Simulation summary

At the r²SCAN with HSE06 band edges level, the a-HfO$_{2}$/crystalline W$_{3}$AlN$_{4}$ interface, with 2 O/nm² at the interface (remark: a learned potential made the glass; doubtful) shows a φ$_{Bp}$ of 3.10 eV.